Calculated properties

a C dangling bond (backed by three Si) with B in place of the C near the interface of Al2O3 on 4H-SiC(0001), 1.1 Å into the 4H-SiC from interface 2, the C face, (000-1), of 4H-SiC against Al2O3
functional: HSE06 hybrid DFT
remark: one site in one model; this method missed its lab check
isotropic C-13 hyperfine coupling of the atom with the most spin (charge state +1): 14.9 MHz